Computed values

Na₂Sb₂C₂O₄F₆ in C2/c | r2SCAN | conduction-band effective mass 8.20 mₑ
InV₂Nb in P4/mmm | r2SCAN | modulus of rigidity 71.5 GPa | Young's modulus 177 GPa | Poisson's coefficient ν 0.24 | volumetric mass density 7.46 g cm⁻³ | K 113 GPa | universal anisotropy index A^U 0.22
LiZrPdTl in F-43m | r2SCAN | enthalpy of formation -0.46 eV/atom
Ta6CN in P-31c | r2SCAN | ρ × λ (worst axis) 18.2 ×10⁻¹⁶ Ω m²
Sn₃Ga₂In₃ in P1̄ | r2SCAN | ε2 at 3 eV excluding the intraband (Drude) term 9.9 | ε2 at 5 eV excluding the intraband (Drude) term 2.0
BaVP₂O₈ in C2/m | r2SCAN+U | stiffness matrix element C46 -5.9 GPa
PuRb₂O₅ in P4/mmm | r2SCAN | principal EFG component Vzz at the Rb site 5.23 ×10²¹ V/m² | Rb quadrupolar asymmetry parameter ηQ 0.10 | modulus of the rubidium nuclear quadrupole coupling e²Qq/h 16.9 MHz | frequency of the uppermost Rb NQR line 8.46 MHz
Cu₁₀YLa in Pmmm | r2SCAN | real part of the dielectric function at 633 nm -7.3 | dielectric loss factor ε″ at 633 nm wavelength 8.9
YAu3Ga in Pnma | r2SCAN | ρ × λ (worst axis) 21.0 ×10⁻¹⁶ Ω m²
MnSnGeO5 in C2/c | r2SCAN+U | principal EFG component Vzz at the Mn site 9.64 ×10²¹ V/m² | Mn quadrupolar asymmetry parameter ηQ 0.63 | modulus of the manganese nuclear quadrupole coupling e²Qq/h 76.9 MHz | frequency of the uppermost Mn NQR line 21.6 MHz | principal EFG component Vzz at the Sn site -9.40 ×10²¹ V/m² | Sn quadrupolar asymmetry parameter ηQ 0.60
SnAg₂Rb₃Cl₉ in P3̄m1 | r2SCAN+rVV10 | real part of the dielectric function at 633 nm 3.5 | dielectric loss factor ε″ at 633 nm wavelength 1.1
NaCaNi in P-3m1 | r2SCAN | average atomic basin volume of sodium from Bader analysis 28.9 Å^3 | average atomic basin volume of calcium from Bader analysis 32.3 Å^3 | average atomic basin volume of nickel from Bader analysis 28.3 Å^3